DFT results

Crystal & Space group & Case & Method & Remark & Result \\
\hline
Pt₂GeSi & P2₁/m & Zn-for-Pt substitution (site 2 of 2), Zn doping level: 25% & PBEsol+SOC & - & average DOS within approximately ±0.4 eV of the Fermi level 0.286 states/eV per atom \\
Co₂NiCu₂Al₅ & P4mm & Si-for-Al substitution (site 2 of 5), Si doping level: 20% & DFT-PBEsol & - & average DOS within approximately ±0.4 eV of the Fermi level 0.367 states/eV per atom; DOS spin polarization near E_F -2.11 %; cell spin magnetic moment 0.853 μ_B; maximum local spin moment 0.512 μ_B \\
pyrite-type platinum diantimonide & - & Sn-for-Sb substitution, 1/16 substitution & DFT-PBEsol & - & average DOS within approximately ±0.4 eV of the Fermi level 0.247 states/eV per atom \\
Ni₂Al₅ & P6₃/mmc & neutral C interstitial defect, 28-atom simulation cell & rSCAN & - & average DOS within approximately ±0.4 eV of the Fermi level 0.329 states/eV per atom \\
Si7C & P-43m & B substituting for C, 1 in 4 & DFT (r2SCAN) & doubtful & average DOS within approximately ±0.4 eV of the Fermi level 0.132 states/eV per atom \\
Ga₂Sc₂P₃N & I4/mmm & - & DFT-PBE & doubtful: the average over energy may be far from the value at the Fermi level itself, and can even change the other way & average DOS within approximately ±0.4 eV of the Fermi level 0.216 states/eV per atom \\
SnHfGe2 & R3m & As substituting for Ge (next to 3 Hf and 1 Sn), 12.5% As & DFT-PBE & - & average DOS within approximately ±0.4 eV of the Fermi level 0.293 states/eV per atom \\
Ti₃Al₅ & Pmmm & neutral Ti-on-Al antisite defect (site 2 of 4), 32-atom simulation cell & DFT-PBEsol & - & average DOS within approximately ±0.4 eV of the Fermi level 0.712 states/eV per atom \\
trinickel tetrasulfide & I4₁/amd & Cu-for-Ni substitution (4-fold site), 1/12 substitution & optB88-vdW & - & average DOS within approximately ±0.4 eV of the Fermi level 0.626 states/eV per atom \\
Hf₃TiN₄ & Pm3̄m & neutral Ti vacancy, 32-atom simulation cell & SCAN & - & average DOS within approximately ±0.4 eV of the Fermi level 0.336 states/eV per atom \\
ScNbAl₂Sb₂ & Pm & - & DFT-PBE & - & average DOS within approximately ±0.4 eV of the Fermi level 0.401 states/eV per atom \\
InAl₃C₃ & P6̄m2 & Sn-for-Al substitution (4-fold site), Sn doping level: 8.33% & DFT-PBEsol & - & average DOS within approximately ±0.4 eV of the Fermi level 0.220 states/eV per atom \\
In2Sb2SeTe5 & Cm & - & r2SCAN+D3(BJ) & doubtful & average DOS within approximately ±0.4 eV of the Fermi level 0.206 states/eV per atom \\
Sn3Si5 & R3m & As substituting for Si (site 4 of 5), under +1.6% of biaxial strain in the (0001) plane, 1 in 20 & DFT-PBEsol & - & average DOS within approximately ±0.4 eV of the Fermi level 0.104 states/eV per atom \\
Ti2TaRuAl8 & Amm2 & neutral Al vacancy (next to 6 Al, 2 Ru, 1 Ta and 3 Ti), 36-atom cell & DFT (r2SCAN) & - & average DOS within approximately ±0.4 eV of the Fermi level 0.471 states/eV per atom \\
Sn₂Si₄C₃Ge₃ & P3m1 & neutral Si vacancy (site 2 of 4), 36-atom simulation cell & DFT-PBEsol & - & average DOS within approximately ±0.4 eV of the Fermi level 0.184 states/eV per atom \\
Y₂AlSi₂ & Immm & - & DFT-PBEsol & - & average DOS within approximately ±0.4 eV of the Fermi level 0.431 states/eV per atom \\
AuCd3 & Pm-3m & - & DFT-PBE & - & average DOS within approximately ±0.4 eV of the Fermi level 0.243 states/eV per atom \\
Ti₃Ta₂Si₃ & Ama2 & Sb-for-Si substitution (site 3 of 3), 1/12 substitution & rev-vdW-DF2 & - & average DOS within approximately ±0.4 eV of the Fermi level 0.763 states/eV per atom \\
TaIrSi & Pnma & - & MS2 & - & average DOS within approximately ±0.4 eV of the Fermi level 0.305 states/eV per atom \\
B20 NiSi & P213 & - & optB86b-vdW & - & average DOS within approximately ±0.4 eV of the Fermi level 0.356 states/eV per atom \\
LiMgPtSn & F4̄3m & neutral Pt vacancy, 32-atom simulation cell & DFT-PBEsol & - & average DOS within approximately ±0.4 eV of the Fermi level 0.269 states/eV per atom \\
copper gallium sulfide & Pmn2₁ & - & DFT (LDA) & - & average DOS within approximately ±0.4 eV of the Fermi level 0.042 states/eV per atom \\
Cu₂Ga₂SeS₃ & I4/mmm & - & DFT (r2SCAN) & - & average DOS within approximately ±0.4 eV of the Fermi level 0.369 states/eV per atom \\